Crystal & Symmetry & System & Method & V/N [Å^3/atom] \\
\hline
wurtzite AlP & P63mc & at 1.5 GPa & AM05 & 20.2 \\
La$_{2}$Y$_{2}$O$_{4}$TeSe & Amm2, no. 38 & (001) plane strained biaxially by -1% & GGA-PBEsol & 19.1 \\
LiBa$_{2}$CuO$_{4}$ & P4/mmm, no. 123 & - & r2SCAN+rVV10 & 15.0 \\
SnZnS$_{2}$ & R$\bar{3}$m, no. 166 & - & r²SCAN & 20.2 \\